Computed values

Nb_{Ga} in zinc-blende GaAs (space group No. 216) (charge +1, 1 unpaired electron, no free-carrier scattering) was studied in HSE06 (partly with r2SCAN force constants) + T-matrix and Boltzmann transport (remark: the same calculation in r2SCAN missed its lab check on dopants that give free carriers; the defect's scattering is probably a little low; leaves out scattering by the defect's spin or reorientation; from a small supercell, whose images affect the defect strongly), where its threshold defect concentration (lowering the lattice thermal conductivity at 300 K by 10%) equals 1.1e+19 cm⁻³ and its threshold defect concentration (lowering the lattice thermal conductivity at 300 K by 50%) equals 1.7e+20 cm⁻³. Within PBEsol (partly with r2SCAN force constants) + T-matrix and Boltzmann transport, Fe_{i} in beta-Ga2O3 (space group No. 12) (charge +3, 5 unpaired electrons, no free-carrier scattering, averaged over directions) (remark: the same calculation in r2SCAN missed its lab check on dopants that give free carriers; the defect's scattering is probably a little low; leaves out scattering by the defect's spin or reorientation; rough, as a distortion around the defect is nearly unstable) is found to have a threshold defect concentration (lowering the lattice thermal conductivity at 300 K by 10%) of 1.4e+19 cm⁻³ and a threshold defect concentration (lowering the lattice thermal conductivity at 300 K by 50%) of 2.3e+20 cm⁻³. Within PBEsol (partly with r2SCAN force constants) + T-matrix and Boltzmann transport, Al_{i} in zinc-blende InP (space group No. 216) (charge +2, 1 unpaired electron, no free-carrier scattering) (remark: the same calculation in r2SCAN missed its lab check on dopants that give free carriers; the defect's scattering is probably a little low; leaves out scattering by the defect's spin or reorientation) is found to have a threshold defect concentration (lowering the lattice thermal conductivity at 300 K by 10%) of 4.4e+18 cm⁻³ and a threshold defect concentration (lowering the lattice thermal conductivity at 300 K by 50%) of 6.8e+19 cm⁻³. Within HSE06 (partly with r2SCAN force constants) + T-matrix and Boltzmann transport, Cu_{Ga} in wurtzite GaN (neutral, 2 unpaired electrons, averaged over directions) (remark: the same calculation in r2SCAN missed its lab check; leaves out scattering by the defect's spin or reorientation; rough, as its electronic state depends on the k-points) is found to have a threshold defect concentration (lowering the lattice thermal conductivity at 300 K by 10%) of 6.4e+18 cm⁻³ and a threshold defect concentration (lowering the lattice thermal conductivity at 300 K by 50%) of 7.9e+19 cm⁻³. Ti on C's site in 3C-SiC (space group F-43m) (charge +1, 1 unpaired electron, Ti relaxed off the site, like an interstitial beside a vacancy, no free-carrier scattering) was studied in PBEsol (partly with r2SCAN force constants) + T-matrix and Boltzmann transport (remark: the same calculation in r2SCAN missed its lab check on dopants that give free carriers; the defect's scattering is probably a little low; leaves out scattering by the defect's spin or reorientation; may not be converged in the phonon mesh; from a small supercell, whose images affect the defect strongly; sensitive to a small gap between the defect's levels), where its threshold defect concentration (lowering the lattice thermal conductivity at 300 K by 10%) equals 2.1e+18 cm⁻³ and its threshold defect concentration (lowering the lattice thermal conductivity at 300 K by 50%) equals 3.6e+19 cm⁻³.